Relaxed structures from a DFT study of Er on In's site in InAl3P4 (P-43m)

They can include metastable forms and reference structures, such as a clean host or a free molecule. Learned potentials proposed many of the starting structures, and made any amorphous part.

A periodic cell (Al18ErIn5P24), relaxed in r2SCAN with forces of up to 0.21 eV/Å left:
48
Lattice="-5.5794 -5.5794 5.5794 -5.5794 5.5794 5.5794 -5.5794 0 -11.1589" pbc="T T T"
P -7.024 1.44 -7.053
Al -8.345 -2.767 -5.578
In -5.567 -0.002 -5.601
Al -8.352 2.765 -5.589
P -9.635 -4.053 -4.058
P -7.014 -1.436 -4.13
P -9.702 1.449 -4.13
Al -11.155 -2.761 -2.775
Al -8.365 0.002 -2.798
Al -2.811 0.005 -2.822
Al -11.159 2.761 -2.774
Al -5.583 2.787 -2.802
P -4.117 -1.461 -1.47
P -7.036 1.459 -1.466
P -9.695 4.117 -1.468
P -7.02 -4.118 -1.446
P -9.699 -1.434 -1.447
P -12.618 1.439 -1.442
Al -8.366 -2.782 -0.009
In -11.161 -0.004 0.011
In -5.578 -0.002 -0.032
Al -8.371 2.784 -0.007
P -9.712 -4.115 1.428
P -7.037 -1.431 1.429
P -4.125 1.44 1.428
P -7.044 4.12 1.445
P -12.62 -1.459 1.452
P -9.707 1.457 1.45
Al -5.586 -2.766 2.757
Al -13.926 0.006 2.805
Al -8.372 0.003 2.779
Al -2.813 -0.009 2.796
Al -11.157 2.791 2.783
Al -5.586 2.763 2.759
P -7.104 -4.055 4.044
P -4.132 -1.463 4.126
P -9.722 -1.441 4.106
P -7.037 1.447 4.118
P -4.072 4.049 4.057
Er -5.591 -5.566 5.58
Al -8.396 -2.768 5.562
In -11.167 -0.005 5.58
In -5.578 0 5.571
Al -8.391 2.762 5.575
P -7.029 -1.457 7.014
P -9.717 1.437 7.036
P -7.101 4.044 7.094
Al -8.353 -0.01 8.35

A periodic cell (Al18ErIn5P24, charge +2), relaxed in r2SCAN with forces of up to 0.33 eV/Å left:
48
Lattice="-5.5794 -5.5794 5.5794 -5.5794 5.5794 5.5794 -5.5794 0 -11.1589" pbc="T T T"
P -6.127 -0.604 -9.427
Al -8.169 0.135 -8.284
P -9.634 -1.434 -7.102
P -7.078 1.581 -6.831
Al -8.552 -2.963 -5.614
In -5.686 -0.065 -5.533
In -11.053 0 -5.54
Al -8.41 2.91 -5.458
P -12.558 -1.471 -4.164
P -7.204 -1.56 -4.126
P -9.708 1.522 -4.057
P -10.089 -4.494 -3.91
Al -2.814 0.197 -2.965
Al -5.632 -2.79 -2.845
Al -13.849 0.003 -2.848
Al -8.389 0.021 -2.765
Al -11.23 -2.793 -2.682
Al -10.979 2.953 -2.664
P -15.207 -1.397 -1.485
P -9.732 -1.42 -1.458
P -4.086 -1.39 -1.544
P -12.606 1.541 -1.512
P -7.028 -4.072 -1.411
P -7.008 1.466 -1.439
P -9.583 4.127 -1.206
Al -8.415 -2.746 -0.017
In -11.193 0.038 -0.011
In -5.573 -0.008 -0.01
Al -8.287 2.734 0.132
P -9.819 -4.056 1.391
P -7.034 -1.444 1.421
P -3.98 1.361 1.373
P -12.632 -1.351 1.53
P -9.71 1.436 1.496
P -6.961 4.131 1.554
Al -5.558 -2.726 2.735
Al -5.306 2.754 2.656
Al -11.177 -2.723 2.812
Al -8.345 -0.011 2.764
Al -13.967 -0.01 2.945
P -6.983 -4.088 4.048
P -9.663 -1.437 4.137
P -6.897 1.479 4.089
Er -6.596 4.542 4.729
Al -8.831 2.29 5.097
Al -8.299 -2.791 5.529
In -11.185 -0.031 5.568
P -9.683 1.455 7.03

A periodic cell (Al18ErIn5P24, charge -2, atomic moments summing to 0.4 μB), relaxed in r2SCAN with forces of up to 0.16 eV/Å left:
48
Lattice="-5.5794 -5.5794 5.5794 -5.5794 5.5794 5.5794 -5.5794 0 -11.1589" pbc="T T T"
P -7.029 1.444 -7.046
Al -8.353 -2.781 -5.578
In -5.567 0.006 -5.596
Al -8.357 2.778 -5.587
P -9.625 -4.061 -4.051
P -7.018 -1.434 -4.129
P -9.701 1.458 -4.128
Al -11.154 -2.777 -2.782
Al -5.58 -2.784 -2.794
Al -13.932 -0.007 -2.797
Al -8.367 0.009 -2.798
Al -2.806 0.006 -2.816
Al -11.155 2.771 -2.776
P -4.114 -1.46 -1.467
P -9.696 -1.437 -1.45
P -7.035 1.465 -1.461
P -9.692 4.119 -1.462
P -7.02 -4.109 -1.44
P -12.61 1.438 -1.441
Al -8.364 -2.775 -0.002
In -11.153 -0.003 0.013
In -5.575 0.001 -0.025
Er -0.015 0.005 0.015
Al -8.368 2.786 -0.002
P -9.716 -4.106 1.436
P -7.031 -1.432 1.442
P -4.125 1.445 1.438
P -12.618 -1.455 1.457
P -1.532 -1.529 1.531
P -9.703 1.464 1.457
P -7.042 4.123 1.452
Al -11.16 -2.784 2.784
Al -5.578 -2.78 2.773
Al -13.928 0.006 2.806
Al -8.363 0.011 2.788
Al -2.808 -0.002 2.795
Al -5.58 2.78 2.774
P -7.107 -4.061 4.04
P -4.129 -1.462 4.13
P -9.712 -1.44 4.113
P -7.035 1.46 4.123
Al -8.379 -2.778 5.569
In -11.162 0 5.582
In -5.576 -0.004 5.574
Al -8.384 2.77 5.58
P -7.024 -1.458 7.021
P -9.709 1.436 7.041
P -9.642 -1.51 9.639

A periodic cell (Al18ErIn5P24, charge -1, atomic moments summing to 0.2 μB), relaxed in r2SCAN with forces of up to 0.16 eV/Å left:
48
Lattice="-5.5794 -5.5794 5.5794 -5.5794 5.5794 5.5794 -5.5794 0 -11.1589" pbc="T T T"
P -7.016 1.436 -7.06
Al -8.356 -2.793 -5.596
In -5.56 -0.008 -5.607
Al -8.347 2.755 -5.604
P -9.623 -4.073 -4.066
P -7.017 -1.442 -4.146
P -9.692 1.451 -4.138
Al -11.151 -2.79 -2.804
Al -5.573 -2.776 -2.81
Al -8.356 -0.003 -2.805
Al -2.812 -0.002 -2.841
Al -11.155 2.754 -2.789
P -7.013 -4.11 -1.455
P -4.11 -1.462 -1.479
P -9.696 -1.443 -1.467
P -12.609 1.434 -1.454
P -7.027 1.463 -1.479
P -9.689 4.114 -1.479
Al -8.361 -2.766 -0.018
In -11.146 -0.008 -0.003
In -5.574 -0.005 -0.042
Al -8.362 2.793 -0.018
P -9.709 -4.11 1.416
P -12.612 -1.46 1.438
P -7.023 -1.437 1.426
P -4.116 1.437 1.419
P -9.698 1.459 1.44
P -7.032 4.119 1.437
Al -11.152 -2.776 2.769
Al -5.575 -2.79 2.767
Al -13.909 -0.001 2.802
Al -8.366 -0.005 2.767
Al -2.797 0.006 2.781
Al -5.57 2.759 2.754
P -7.104 -4.07 4.03
P -4.125 -1.464 4.114
P -9.707 -1.444 4.104
P -7.032 1.451 4.104
Al -8.37 -2.786 5.557
In -11.158 -0.007 5.565
In -5.569 0.008 5.557
Al -8.379 2.756 5.567
Er -5.581 5.576 5.566
P -7.017 -1.458 7.002
P -9.708 1.435 7.027
P -7.099 4.045 7.088
Al -8.349 0.003 8.344
P -9.63 -1.529 9.619

A periodic cell (Al18ErIn5P24, charge +1, atomic moments summing to 0.6 μB), relaxed in r2SCAN with forces of up to 0.16 eV/Å left:
48
Lattice="-5.5794 -5.5794 5.5794 -5.5794 5.5794 5.5794 -5.5794 0 -11.1589" pbc="T T T"
P -7.054 1.435 -7.049
Al -8.309 -2.75 -5.623
In -5.571 0.001 -5.613
Al -8.385 2.776 -5.594
Er -11.114 -5.421 -5.52
P -7.011 -1.439 -4.123
P -9.71 1.441 -4.141
P -9.518 -3.965 -3.941
Al -8.373 0.005 -2.812
Al -2.819 -0.025 -2.838
Al -11.16 2.769 -2.805
Al -5.586 2.774 -2.808
Al -11.202 -2.744 -2.744
P -4.122 -1.466 -1.47
P -9.694 -1.435 -1.452
P -12.615 1.43 -1.473
P -7.039 1.447 -1.468
P -9.709 4.1 -1.463
P -7.009 -4.115 -1.434
Al -8.372 -2.79 -0.006
In -11.168 -0.002 0.012
In -5.577 -0.004 -0.033
Al -8.371 2.768 -0.011
P -9.721 -4.127 1.425
P -12.621 -1.472 1.44
P -7.042 -1.441 1.433
P -9.705 1.444 1.446
P -4.138 1.44 1.444
P -7.044 4.107 1.437
Al -5.583 -2.782 2.743
Al -13.892 -0.051 2.844
Al -8.373 -0.007 2.785
Al -2.817 -0.022 2.781
Al -11.15 2.78 2.781
Al -5.597 2.773 2.778
P -7.122 -4.075 4.023
P -9.726 -1.454 4.102
P -4.143 -1.476 4.119
P -7.041 1.438 4.113
P -4.122 4.099 4.097
Al -8.412 -2.787 5.563
In -11.16 -0.021 5.587
In -5.586 -0.005 5.566
Al -8.37 2.774 5.561
P -7.042 -1.473 7.004
P -9.702 1.444 7.022
P -7.062 4.091 7.046
Al -8.371 -0.025 8.346

A periodic cell (Al36ErIn11P48), relaxed in r2SCAN:
96
Lattice="5.5794 11.1589 5.5794 5.5794 5.5794 -11.1589 -5.5794 11.1589 -5.5794" pbc="T T T"
Er 0.004 16.73 -16.732
P 1.454 15.283 -12.612
In 0.002 11.167 -11.16
Al 2.789 13.947 -11.158
In -0.002 16.744 -11.16
Al 2.79 19.528 -11.154
P 4.125 9.705 -9.706
P 1.46 12.614 -9.701
P -1.453 15.281 -9.707
P 4.128 15.28 -9.708
P 1.458 18.192 -9.7
P 4.127 20.865 -9.706
Al 0.001 8.368 -8.37
Al 2.788 11.154 -8.369
Al 0.003 13.946 -8.373
Al 5.578 13.945 -8.369
Al 2.791 16.73 -8.373
Al 5.578 19.527 -8.372
Al 2.787 22.308 -8.367
Al 5.584 8.39 -8.349
Al 5.573 25.087 -8.347
P 4.116 7.04 -7.04
P 1.453 9.702 -7.033
P 7.033 9.719 -7.015
P -1.461 12.62 -7.043
P 4.116 12.616 -7.039
P 1.456 15.278 -7.039
P 7.031 15.281 -7.034
P 4.118 18.195 -7.044
P 1.45 20.859 -7.032
P 7.023 20.871 -7.037
P 4.112 23.762 -7.025
Al 2.788 2.788 -5.578
In -0.002 5.587 -5.577
Al 2.786 8.366 -5.577
In -0.001 11.165 -5.582
In 5.565 11.164 -5.571
Al 2.788 13.947 -5.58
Al 8.345 13.927 -5.571
Al -2.769 13.97 -5.574
In 0.009 16.745 -5.594
In 5.578 16.744 -5.582
Al 2.793 19.528 -5.583
Al 8.353 19.544 -5.583
P 1.457 7.035 -4.12
P -1.452 9.704 -4.126
P 4.12 9.698 -4.124
P 1.46 12.613 -4.122
P 7.02 12.601 -4.112
P -4.064 12.679 -4.065
P 9.641 15.222 -4.063
P -1.435 15.299 -4.126
P 4.127 15.281 -4.13
P 1.468 18.182 -4.138
P 7.038 18.195 -4.121
P 4.141 20.859 -4.141
Al 2.79 5.574 -2.792
Al 0.001 8.368 -2.79
Al 5.579 8.367 -2.792
Al -2.772 11.162 -2.772
Al 2.786 11.15 -2.789
Al 0.005 13.949 -2.79
Al 5.575 13.948 -2.786
Al -2.79 16.733 -2.79
Al 2.792 16.73 -2.792
Al 8.346 16.728 -2.768
Al 0.006 19.507 -2.813
Al 2.811 22.309 -2.813
P 1.455 4.125 -1.456
P -1.463 7.039 -1.462
P 4.119 7.037 -1.464
P 1.452 9.7 -1.452
P 4.114 12.615 -1.461
P 1.454 15.285 -1.453
P -1.463 18.2 -1.462
P 4.133 18.184 -1.466
P 1.515 20.802 -1.517
P -1.448 12.622 -1.448
P 7.017 15.28 -1.438
In -0.002 5.586 -0.003
Al 2.79 8.365 -0.001
In -0.001 11.16 -0.001
In 5.577 11.164 -0.002
Al 2.787 13.947 0
In 0 16.747 -0.001
Al 2.81 19.509 -0.006
P 1.448 12.615 1.448
P 4.121 15.292 1.444
P 1.458 7.034 1.458
P 4.125 9.702 1.451
P 7.037 12.615 1.458
P 1.461 18.199 1.461
Al 2.774 11.159 2.775
Al 5.575 13.965 2.773
Al 2.788 16.733 2.789
P 4.069 12.669 4.07

A periodic cell (Al18ErIn5P24, charge +1, net moment 1 μB), relaxed in HSE06:
48
Lattice="-5.5794 -5.5794 5.5794 -5.5794 5.5794 5.5794 -5.5794 0 -11.1589" pbc="T T T"
P -7.059 1.424 -7.046
Al -8.305 -2.744 -5.645
In -5.572 -0.003 -5.609
Al -8.388 2.776 -5.599
Er -11.08 -5.425 -5.491
P -7.019 -1.447 -4.122
P -9.716 1.445 -4.144
P -9.492 -3.93 -3.915
Al -8.376 0.009 -2.815
Al -2.814 -0.016 -2.828
Al -11.165 2.77 -2.807
Al -5.584 2.778 -2.803
Al -11.226 -2.74 -2.742
P -4.12 -1.469 -1.472
P -9.696 -1.442 -1.461
P -12.609 1.419 -1.477
P -7.04 1.449 -1.474
P -9.713 4.097 -1.461
P -7.02 -4.105 -1.441
Al -8.377 -2.787 0
In -11.163 -0.005 0.014
In -5.577 -0.005 -0.036
Al -8.366 2.771 -0.011
P -9.723 -4.129 1.43
P -12.621 -1.479 1.435
P -7.037 -1.441 1.43
P -9.697 1.444 1.446
P -4.135 1.437 1.435
P -7.048 4.109 1.444
Al -5.592 -2.786 2.75
Al -13.888 -0.063 2.846
Al -8.367 -0.008 2.786
Al -2.815 -0.025 2.77
Al -11.146 2.779 2.777
Al -5.592 2.771 2.77
P -7.096 -4.095 4.049
P -9.722 -1.452 4.106
P -4.15 -1.465 4.115
P -7.044 1.45 4.111
P -4.129 4.1 4.098
Al -8.406 -2.793 5.555
In -11.168 -0.025 5.581
In -5.594 0.002 5.561
Al -8.378 2.771 5.567
P -7.049 -1.464 6.998
P -9.719 1.439 7.021
P -7.056 4.091 7.035
Al -8.381 -0.024 8.345

A periodic cell (Al18ErIn5P24), relaxed in HSE06:
48
Lattice="-5.5794 -5.5794 5.5794 -5.5794 5.5794 5.5794 -5.5794 0 -11.1589" pbc="T T T"
P -7.025 1.438 -7.052
Al -8.345 -2.767 -5.582
In -5.566 -0.004 -5.605
Al -8.357 2.765 -5.593
P -9.633 -4.056 -4.065
P -7.015 -1.437 -4.131
P -9.706 1.452 -4.131
Al -11.153 -2.77 -2.778
Al -8.369 0.003 -2.8
Al -2.811 0.007 -2.823
Al -11.165 2.762 -2.775
P -4.112 -1.464 -1.47
P -7.034 1.459 -1.474
P -9.696 4.113 -1.47
P -7.027 -4.114 -1.447
P -9.705 -1.435 -1.449
P -12.614 1.432 -1.439
Al -8.372 -2.78 -0.007
In -11.156 -0.004 0.019
In -5.575 -0.003 -0.037
Al -8.368 2.784 -0.011
P -9.718 -4.117 1.429
P -12.626 -1.461 1.45
P -7.033 -1.433 1.428
P -4.122 1.436 1.426
P -9.7 1.461 1.456
P -7.044 4.113 1.452
Al -11.163 -2.785 2.777
Al -5.586 -2.767 2.762
Al -13.929 0.006 2.804
Al -8.37 0 2.781
Al -2.809 -0.013 2.794
Al -11.157 2.792 2.783
Al -5.576 2.765 2.76
P -7.103 -4.059 4.048
P -4.137 -1.455 4.13
P -9.723 -1.439 4.115
P -7.039 1.455 4.112
P -4.074 4.058 4.062
Er -5.579 -5.568 5.578
Al -8.391 -2.767 5.565
In -11.175 -0.006 5.582
In -5.584 0.005 5.571
Al -8.389 2.761 5.579
P -7.026 -1.456 7.018
P -9.723 1.435 7.036
P -7.093 4.051 7.084
Al -8.355 -0.009 8.351

A periodic cell (Al18ErIn5P24, charge -1, net moment 1 μB), relaxed in HSE06:
48
Lattice="-5.5794 -5.5794 5.5794 -5.5794 5.5794 5.5794 -5.5794 0 -11.1589" pbc="T T T"
P -7.015 1.432 -7.061
Al -8.365 -2.799 -5.6
In -5.556 -0.008 -5.607
Al -8.352 2.751 -5.609
P -7.021 -1.446 -4.156
P -9.621 -4.078 -4.063
P -9.689 1.448 -4.133
Al -11.156 -2.794 -2.812
Al -5.576 -2.77 -2.81
Al -8.353 -0.008 -2.804
Al -2.816 -0.001 -2.842
Al -11.16 2.75 -2.793
P -7.014 -4.105 -1.454
P -4.103 -1.47 -1.477
P -9.707 -1.443 -1.471
P -7.025 1.468 -1.485
P -9.693 4.11 -1.485
P -12.602 1.429 -1.446
Al -8.36 -2.756 -0.02
In -11.14 -0.009 0.01
In -5.575 -0.009 -0.05
Al -8.361 2.797 -0.021
P -9.706 -4.104 1.413
P -12.619 -1.465 1.437
P -7.012 -1.443 1.43
P -4.122 1.435 1.411
P -9.692 1.47 1.446
P -7.035 4.111 1.446
Al -11.149 -2.77 2.767
Al -5.567 -2.794 2.776
Al -13.907 -0.001 2.806
Al -8.366 -0.01 2.763
Al -2.798 0.009 2.773
Al -5.565 2.756 2.758
P -7.104 -4.074 4.028
P -4.127 -1.45 4.119
P -9.702 -1.447 4.112
P -7.041 1.453 4.097
Er -5.576 -5.573 5.564
Al -8.361 -2.791 5.561
In -11.168 -0.013 5.564
In -5.573 0.019 5.557
Al -8.376 2.752 5.575
P -7.017 -1.448 7.003
P -9.717 1.428 7.022
P -7.091 4.053 7.083
Al -8.353 0.01 8.348
P -9.633 -1.522 9.622

A periodic cell (Al18ErIn5P24, charge +2), relaxed in HSE06:
48
Lattice="-5.5794 -5.5794 5.5794 -5.5794 5.5794 5.5794 -5.5794 0 -11.1589" pbc="T T T"
P -6.126 -0.608 -9.416
Al -8.164 0.136 -8.284
P -9.631 -1.43 -7.103
P -7.081 1.58 -6.827
Al -8.546 -2.955 -5.622
In -5.692 -0.071 -5.542
In -11.059 -0.003 -5.549
Al -8.415 2.912 -5.455
P -12.551 -1.475 -4.165
P -7.206 -1.563 -4.126
P -9.716 1.517 -4.062
P -10.095 -4.502 -3.929
Al -2.814 0.209 -2.964
Al -5.635 -2.793 -2.842
Al -13.85 -0.005 -2.846
Al -8.389 0.023 -2.766
Al -11.226 -2.806 -2.685
Al -10.978 2.951 -2.661
P -4.078 -1.388 -1.551
P -15.21 -1.396 -1.483
P -9.735 -1.422 -1.461
P -12.611 1.54 -1.516
P -7.031 -4.076 -1.41
P -7.006 1.465 -1.439
P -9.58 4.123 -1.203
Al -8.416 -2.747 -0.016
In -11.192 0.044 -0.014
In -5.568 -0.013 -0.019
Al -8.281 2.732 0.138
P -9.832 -4.061 1.382
P -7.033 -1.439 1.42
P -3.972 1.351 1.363
P -12.632 -1.343 1.526
P -9.711 1.436 1.499
P -6.963 4.13 1.572
Al -5.56 -2.724 2.74
Al -5.294 2.75 2.651
Al -11.18 -2.719 2.81
Al -8.348 -0.011 2.77
Al -13.977 -0.006 2.941
P -6.977 -4.087 4.054
P -9.672 -1.43 4.144
P -6.891 1.49 4.084
Er -6.577 4.561 4.741
Al -8.828 2.294 5.102
Al -8.297 -2.788 5.526
In -11.192 -0.03 5.579
P -9.688 1.45 7.038

A periodic cell (Al18ErIn5P24, charge -2, net moment 2 μB), relaxed in HSE06:
48
Lattice="-5.5794 -5.5794 5.5794 -5.5794 5.5794 5.5794 -5.5794 0 -11.1589" pbc="T T T"
P -7.032 1.447 -7.047
Al -8.359 -2.784 -5.58
In -5.569 0.006 -5.6
Al -8.36 2.781 -5.587
P -9.628 -4.063 -4.052
P -7.02 -1.437 -4.133
P -9.702 1.458 -4.129
Al -11.157 -2.778 -2.787
Al -5.584 -2.785 -2.793
Al -13.934 -0.002 -2.791
Al -8.371 0.006 -2.801
Al -2.803 0.006 -2.811
Al -11.153 2.776 -2.779
P -4.117 -1.461 -1.468
P -7.034 1.465 -1.469
P -9.689 4.119 -1.46
P -7.026 -4.11 -1.438
P -9.702 -1.437 -1.449
P -12.605 1.442 -1.44
Al -8.364 -2.77 0.001
In -11.153 -0.002 0.018
In -5.573 0.005 -0.028
Er -0.01 0.001 0.011
Al -8.367 2.781 -0.003
P -9.712 -4.111 1.433
P -7.021 -1.433 1.441
P -4.128 1.449 1.439
P -12.617 -1.46 1.459
P -1.528 -1.526 1.527
P -9.702 1.464 1.463
P -7.045 4.12 1.45
Al -11.153 -2.785 2.783
Al -5.575 -2.784 2.779
Al -13.93 0.006 2.802
Al -8.361 0.006 2.789
Al -2.806 0 2.79
Al -5.583 2.782 2.777
P -7.103 -4.065 4.045
P -4.128 -1.456 4.128
P -9.713 -1.438 4.121
P -7.035 1.457 4.124
Al -8.375 -2.781 5.57
In -11.166 0.002 5.584
In -5.577 -0.008 5.575
Al -8.381 2.774 5.579
P -7.031 -1.454 7.025
P -9.707 1.439 7.038
P -9.642 -1.511 9.637

A periodic cell (Al18ErIn5P24, charge +1, net moment 1 μB), relaxed in DD-RSH-CAM with forces of up to 0.10 eV/Å left:
48
Lattice="-5.5794 -5.5794 5.5794 -5.5794 5.5794 5.5794 -5.5794 0 -11.1589" pbc="T T T"
P -7.062 1.423 -7.051
Al -8.3 -2.728 -5.659
In -5.564 0.007 -5.605
Al -8.389 2.772 -5.601
Er -11.045 -5.429 -5.453
P -7.018 -1.446 -4.125
P -9.712 1.444 -4.143
P -9.465 -3.888 -3.885
Al -8.374 0.009 -2.813
Al -2.798 -0.017 -2.815
Al -11.169 2.765 -2.811
Al -5.585 2.773 -2.805
Al -11.243 -2.725 -2.735
P -4.124 -1.467 -1.475
P -9.694 -1.445 -1.461
P -12.619 1.423 -1.482
P -7.043 1.45 -1.476
P -9.719 4.092 -1.463
P -7.024 -4.112 -1.449
Al -8.376 -2.794 -0.001
In -11.168 -0.001 0.01
In -5.584 -0.007 -0.033
Al -8.371 2.767 -0.011
P -9.707 -4.131 1.443
P -12.622 -1.482 1.431
P -7.046 -1.446 1.43
P -9.703 1.444 1.446
P -4.14 1.446 1.434
P -7.05 4.108 1.436
Al -5.606 -2.794 2.749
Al -13.888 -0.076 2.848
Al -8.374 -0.009 2.781
Al -2.823 -0.021 2.763
Al -11.147 2.779 2.777
Al -5.6 2.775 2.769
P -7.072 -4.114 4.077
P -9.724 -1.457 4.098
P -4.154 -1.469 4.101
P -7.045 1.444 4.107
P -4.128 4.097 4.095
Al -8.407 -2.798 5.545
In -11.159 -0.023 5.582
In -5.591 0 5.56
Al -8.378 2.773 5.556
P -7.058 -1.465 6.994
P -9.712 1.452 7.022
P -7.063 4.087 7.038
Al -8.387 -0.022 8.339

A periodic cell (Al18ErIn5P24), relaxed in DD-RSH-CAM:
48
Lattice="-5.5794 -5.5794 5.5794 -5.5794 5.5794 5.5794 -5.5794 0 -11.1589" pbc="T T T"
P -7.027 1.44 -7.054
Al -8.344 -2.767 -5.582
In -5.566 -0.005 -5.606
Al -8.357 2.765 -5.593
P -9.63 -4.054 -4.062
P -7.016 -1.438 -4.128
P -9.704 1.455 -4.129
Al -11.154 -2.77 -2.778
Al -8.369 0.003 -2.8
Al -2.812 0.007 -2.823
Al -11.165 2.762 -2.775
P -4.109 -1.467 -1.473
P -9.702 -1.437 -1.452
P -7.036 1.461 -1.475
P -9.693 4.11 -1.472
P -7.029 -4.111 -1.448
P -12.616 1.433 -1.44
Al -8.372 -2.78 -0.007
In -11.156 -0.004 0.02
In -5.575 -0.003 -0.038
Al -8.368 2.784 -0.01
P -9.716 -4.115 1.431
P -7.035 -1.434 1.43
P -4.12 1.437 1.428
P -12.629 -1.463 1.452
P -9.697 1.463 1.458
P -7.047 4.111 1.454
Al -11.163 -2.785 2.777
Al -5.587 -2.766 2.761
Al -13.928 0.006 2.805
Al -8.37 0 2.782
Al -2.809 -0.013 2.794
Al -11.157 2.792 2.783
Al -5.576 2.765 2.76
P -7.105 -4.056 4.045
P -4.134 -1.457 4.128
P -9.721 -1.441 4.112
P -7.04 1.457 4.11
P -4.073 4.057 4.061
Er -5.579 -5.567 5.579
Al -8.392 -2.767 5.565
In -11.175 -0.007 5.582
In -5.584 0.005 5.57
Al -8.389 2.76 5.579
P -7.028 -1.458 7.02
P -9.721 1.436 7.038
P -7.095 4.049 7.086
Al -8.356 -0.01 8.351

A periodic cell (Al18ErIn5P24, charge -1, net moment 1 μB), relaxed in DD-RSH-CAM:
48
Lattice="-5.5794 -5.5794 5.5794 -5.5794 5.5794 5.5794 -5.5794 0 -11.1589" pbc="T T T"
P -7.017 1.433 -7.063
Al -8.363 -2.798 -5.6
In -5.555 -0.009 -5.608
Al -8.351 2.751 -5.609
P -7.023 -1.447 -4.154
P -9.618 -4.075 -4.06
P -9.686 1.45 -4.131
Al -11.156 -2.794 -2.811
Al -5.575 -2.769 -2.81
Al -8.353 -0.007 -2.804
Al -2.817 -0.001 -2.842
Al -11.16 2.749 -2.792
P -7.016 -4.102 -1.455
P -4.099 -1.472 -1.479
P -9.704 -1.445 -1.474
P -7.027 1.47 -1.486
P -9.691 4.107 -1.488
P -12.605 1.429 -1.447
In -5.575 -0.009 -0.051
Al -8.36 -2.755 -0.02
In -11.14 -0.01 0.011
Al -8.361 2.798 -0.021
P -9.705 -4.101 1.415
P -12.622 -1.467 1.439
P -7.014 -1.444 1.432
P -4.12 1.436 1.413
P -9.69 1.472 1.448
P -7.037 4.11 1.449
Al -11.15 -2.77 2.767
Al -5.567 -2.793 2.775
Al -13.906 -0.001 2.807
Al -8.367 -0.009 2.763
Al -2.798 0.008 2.774
Al -5.565 2.756 2.758
P -7.106 -4.072 4.025
P -4.124 -1.453 4.117
P -9.699 -1.45 4.109
P -7.043 1.455 4.095
Er -5.577 -5.572 5.565
Al -8.361 -2.791 5.561
In -11.168 -0.014 5.564
In -5.573 0.019 5.557
Al -8.377 2.751 5.575
P -7.018 -1.451 7.005
P -9.715 1.429 7.025
P -7.094 4.05 7.085
Al -8.352 0.009 8.347
P -9.632 -1.524 9.62

A periodic cell (Al18ErIn5P24, charge +2), relaxed in DD-RSH-CAM:
48
Lattice="-5.5794 -5.5794 5.5794 -5.5794 5.5794 5.5794 -5.5794 0 -11.1589" pbc="T T T"
P -6.126 -0.609 -9.407
Al -8.163 0.137 -8.282
P -9.628 -1.432 -7.107
P -7.085 1.585 -6.826
Al -8.549 -2.958 -5.624
In -5.694 -0.074 -5.544
In -11.058 -0.003 -5.549
Al -8.416 2.916 -5.453
P -12.553 -1.478 -4.163
P -7.213 -1.568 -4.127
P -9.714 1.52 -4.06
P -10.095 -4.502 -3.928
Al -2.813 0.212 -2.964
Al -5.637 -2.792 -2.844
Al -13.849 -0.004 -2.848
Al -8.389 0.023 -2.767
Al -11.227 -2.808 -2.685
Al -10.976 2.951 -2.658
P -4.079 -1.389 -1.558
P -15.209 -1.39 -1.48
P -9.732 -1.425 -1.466
P -12.613 1.544 -1.52
P -7.033 -4.073 -1.412
P -7.008 1.467 -1.441
P -9.574 4.12 -1.203
Al -8.417 -2.747 -0.017
In -11.191 0.043 -0.016
In -5.567 -0.014 -0.019
Al -8.279 2.731 0.14
P -9.833 -4.059 1.382
P -7.037 -1.442 1.421
P -3.968 1.353 1.365
P -12.634 -1.343 1.53
P -9.709 1.438 1.501
P -6.965 4.128 1.576
Al -5.56 -2.722 2.738
Al -5.29 2.753 2.652
Al -11.18 -2.719 2.811
Al -8.349 -0.013 2.769
Al -13.977 -0.005 2.942
P -6.972 -4.086 4.056
P -9.669 -1.433 4.142
P -6.891 1.488 4.078
Er -6.585 4.555 4.747
Al -8.828 2.292 5.097
Al -8.296 -2.788 5.526
In -11.192 -0.03 5.58
P -9.682 1.456 7.04

A periodic cell (Al18ErIn5P24, charge -2, net moment 2 μB), relaxed in DD-RSH-CAM:
48
Lattice="-5.5794 -5.5794 5.5794 -5.5794 5.5794 5.5794 -5.5794 0 -11.1589" pbc="T T T"
P -7.029 1.444 -7.046
Al -8.353 -2.781 -5.578
In -5.567 0.006 -5.596
Al -8.357 2.778 -5.587
P -9.625 -4.061 -4.051
P -7.018 -1.434 -4.129
P -9.701 1.458 -4.128
Al -11.154 -2.777 -2.782
Al -5.58 -2.784 -2.794
Al -13.932 -0.007 -2.797
Al -8.367 0.009 -2.798
Al -2.806 0.006 -2.816
Al -11.155 2.771 -2.776
P -4.114 -1.46 -1.467
P -9.696 -1.437 -1.45
P -7.035 1.465 -1.461
P -9.692 4.119 -1.462
P -7.02 -4.109 -1.44
P -12.61 1.438 -1.441
Al -8.364 -2.775 -0.002
In -11.153 -0.003 0.013
In -5.575 0.001 -0.025
Er -0.015 0.005 0.015
Al -8.368 2.786 -0.002
P -9.716 -4.106 1.436
P -7.031 -1.432 1.442
P -4.125 1.445 1.438
P -12.618 -1.455 1.457
P -1.532 -1.529 1.531
P -9.703 1.464 1.457
P -7.042 4.123 1.452
Al -11.16 -2.784 2.784
Al -5.578 -2.78 2.773
Al -13.928 0.006 2.806
Al -8.363 0.011 2.788
Al -2.808 -0.002 2.795
Al -5.58 2.78 2.774
P -7.107 -4.061 4.04
P -4.129 -1.462 4.13
P -9.712 -1.44 4.113
P -7.035 1.46 4.123
Al -8.379 -2.778 5.569
In -11.162 0 5.582
In -5.576 -0.004 5.574
Al -8.384 2.77 5.58
P -7.024 -1.458 7.021
P -9.709 1.436 7.041
P -9.642 -1.51 9.639
